Simulation summary

When Ge_Sn in Mn-Co-Sn compound MnCo2Sn (P4/mmm) (dopant: Ge, 25%) is calculated with GGA-PBEsol, the electronic density of states near the Fermi level (within about 0.4 eV) is 0.543 states/eV per atom, the electron spin polarization in an energy window around EF is 33.40 %, the total magnetization of the cell is 20.01 μ_B and the largest single-site spin moment (m_max) is 3.115 μ_B.
When the Mg-Sn compound Mg5Sn2 (C2/c) is calculated with LDA, the electronic density of states near the Fermi level (within about 0.4 eV) is 0.363 states/eV per atom.
We ran HSE on Ga_Al (site 1 of 2) in Ti-Co-Al compound TiCoAl (P6_3/mmc) (1 of 12 replaced) (remark: doubtful: the average over energy may be far from the value at the Fermi level itself, and can even change the other way) and found that its electronic density of states near the Fermi level (within about 0.4 eV) is 0.194 states/eV per atom.
When Pt_Ag (10-fold site) in Ca-Ag-Ga compound CaAg6Ga4 (P-6m2) (1 of 18 replaced) is calculated with r²SCAN+rVV10, the electronic density of states near the Fermi level (within about 0.4 eV) is 0.348 states/eV per atom.
When Pt_Al in CsCl-type AlPd (dopant: Pt, 12.5%) is calculated with GGA-PBEsol, the electronic density of states near the Fermi level (within about 0.4 eV) is 0.365 states/eV per atom.
When Ba3Au4Cu2 (C2/m) is calculated with HSE, the electronic density of states near the Fermi level (within about 0.4 eV) is 0.327 states/eV per atom.
We ran optB88-vdW on neutral v_Nb in ordered Ta0.5Nb0.5N (P-3m1) (supercell of 36 atoms) and found that its electronic density of states near the Fermi level (within about 0.4 eV) is 0.340 states/eV per atom.
We ran rVV10 on ikunolite (Bi4S3) (R-3m) and found that its electronic density of states near the Fermi level (within about 0.4 eV) is 0.218 states/eV per atom.
We ran WC on vanadium at the zirconium position (13-fold site) in Zr-Ag-Zn compound Zr3AgZn2 (P4/mmm) (1 of 12 replaced) and found that its electronic density of states near the Fermi level (within about 0.4 eV) is 0.894 states/eV per atom, its electron spin polarization in an energy window around EF is -0.93 % and its largest single-site spin moment (m_max) is 2.029 μ_B.
We ran LDA on L12 titanium trialuminide and found that its electronic density of states near the Fermi level (within about 0.4 eV) is 0.562 states/eV per atom.
We ran GGA-PBEsol on Ti4Co16Cu3Ni (P-43m) and found that its electronic density of states near the Fermi level (within about 0.4 eV) is 1.258 states/eV per atom, its electron spin polarization in an energy window around EF is -53.79 %, its largest single-site spin moment (m_max) is 1.225 μ_B and its mixing enthalpy with respect to F-43m TiCo4Cu and F-43m TiCo4Ni is -0.313 meV/atom.
We ran optB88-vdW on Mg_In in Au-In-Bi compound Au3InBi2 (C2/m) (1 of 6 replaced) (remark: doubtful) and found that its electronic density of states near the Fermi level (within about 0.4 eV) is 0.333 states/eV per atom.
We ran TASK on Pt3SSe3Te2 (Cm) and found that its electronic density of states near the Fermi level (within about 0.4 eV) is 0.173 states/eV per atom.
We ran rev-vdW-DF2 on neutral Ta_i in titanium hafnium tantalum selenide (TiHfTaSe6) (P3m1) (supercell of 36 atoms) and found that its electronic density of states near the Fermi level (within about 0.4 eV) is 0.450 states/eV per atom.
When neutral v_Co in a sheet of cobalt platinum selenide (CoPtSe4) (supercell of 36 atoms) is calculated with N12, the electronic density of states near the Fermi level (within about 0.4 eV) is 0.473 states/eV per atom.
When La2ScZn (P4mm) is calculated with r²SCAN, the electronic density of states near the Fermi level (within about 0.4 eV) is 1.187 states/eV per atom.
When neutral Hf_In in hafnium zinc indium nitride (Hf4ZnInN2) (P-6m2) (supercell of 32 atoms) is calculated with HSE, the electronic density of states near the Fermi level (within about 0.4 eV) is 0.338 states/eV per atom.
When Bi_Ru in layered perovskite SRO214 (1 of 5 replaced) is calculated with r²SCAN, the electronic density of states near the Fermi level (within about 0.4 eV) is 0.377 states/eV per atom.
We ran r²SCAN+D3(BJ) on neutral v_P (next to 6 Pd and 3 Sc) in scandium palladium phosphide (ScPdP) (P31m) (supercell of 27 atoms) and found that its electronic density of states near the Fermi level (within about 0.4 eV) is 0.236 states/eV per atom.
When Ge substituting for C (site 1 of 2) in Hf8C3N4 (C2/m) (1 in 6) is calculated with OFR2, the electronic density of states near the Fermi level (within about 0.4 eV) is 0.261 states/eV per atom.
When Cu_Ni in Y-Ni-Al compound Y3NiAl3 (P-1) (1 of 4 replaced) is calculated with LDA, the electronic density of states near the Fermi level (within about 0.4 eV) is 0.869 states/eV per atom.
We ran AM05 on Ta_Zr in Hf-Zr-Cu compound Hf4ZrCu (P4/mmm) (1 of 4 replaced) and found that its electronic density of states near the Fermi level (within about 0.4 eV) is 1.056 states/eV per atom.
We ran r²SCAN on a neutral Sb vacancy in MnSnSb2O8 (Cmmm) (24-atom cell) (remark: not the ground state) and found that its electronic density of states near the Fermi level (within about 0.4 eV) is 0.264 states/eV per atom, its electron spin polarization in an energy window around EF is 68.24 %, its total magnetization of the cell is 5 μ_B and its largest single-site spin moment (m_max) is 2.606 μ_B.
When the Th-Cd compound ThCd2 (P6/mmm) is calculated with MS-PBEl, the electronic density of states near the Fermi level (within about 0.4 eV) is 0.733 states/eV per atom.
We ran MS-B86bl on the Mg-Pt-Cu-In compound MgPtCuIn (F-43m) and found that its electronic density of states near the Fermi level (within about 0.4 eV) is 0.309 states/eV per atom.
We ran r²SCAN on neutral Au_Pt (next to 1 Au and 11 Pt) in Pt-Au compound Pt8Au (I4/mmm) (supercell of 27 atoms) and found that its electronic density of states near the Fermi level (within about 0.4 eV) is 1.364 states/eV per atom.
When neutral Nb_Sn (site 1 of 2) in a sheet of niobium tin sulfide (NbSn3S8) (supercell of 36 atoms) is calculated with HSE, the electronic density of states near the Fermi level (within about 0.4 eV) is 0.072 states/eV per atom.
When neutral v_Zn in Sc-Pt-Zn compound ScPtZn (P31m) (supercell of 27 atoms) is calculated with GGA-PBEsol, the electronic density of states near the Fermi level (within about 0.4 eV) is 0.660 states/eV per atom.
When In_Ge in barium nickel germanide (BaNi3Ge2) (P6_3/mmc) (1 of 12 replaced) is calculated with GGA-PBEsol, the electronic density of states near the Fermi level (within about 0.4 eV) is 0.662 states/eV per atom.
We ran LDA on Co_Al (11-fold site) in Ir-Al compound IrAl3 (P6_3/mmc) (dopant: Co, 1.85%) and found that its electronic density of states near the Fermi level (within about 0.4 eV) is 0.187 states/eV per atom.
We ran GGA-PBEsol on CN5Nb4Ta2 (C2/m) and found that its electronic density of states near the Fermi level (within about 0.4 eV) is 0.280 states/eV per atom.
We ran r²SCAN+D3(BJ)-ATM on D024 Pt3Zr and found that its electronic density of states near the Fermi level (within about 0.4 eV) is 0.188 states/eV per atom.